We ran GFN1-xTB (tight binding) on Ga5AlP4As2 in P3m1 and found that its bulk elastic modulus is 58 GPa.

When Mg₂La₂Pd in I4/mmm is calculated with GGA-PBEsol, the bulk elastic modulus is 45 GPa.

We ran PET-OMat-S (machine-learned potential) on Ca3SnS4 in P4/mmm and found that its bulk elastic modulus is 55 GPa.

When Ni₄AgSb in C2/m is calculated with GGA-PBEsol, the bulk elastic modulus is 180 GPa.

When AlCoRhNi in Pmmm is calculated with GGA-PBEsol, the bulk elastic modulus is 201 GPa.

When AuBiS2 in R-3m is calculated with GGA-PBEsol, the bulk elastic modulus is 52 GPa.

When MoRh2Zn in Pmmm is calculated with GGA-PBEsol, the bulk elastic modulus is 243 GPa.

We ran PET-OMAD-S (machine-learned potential) on SnSi9 in Imm2 and found that its bulk elastic modulus is 81 GPa.